N dangling bond (backed by two Al and one Ga) with added H near the interface of SiO2 on the polar faces of Al0.25Ga0.75N, 1.0 Å into the Al0.25Ga0.75N from interface 2, the N face, (000-1), of Al0.25Ga0.75N against SiO2
functional: HISS
remark: one site in one model; shallow levels aren't counted; a lower structure may be missing
stable charge across the gap of Al0.25Ga0.75N: 0.00 e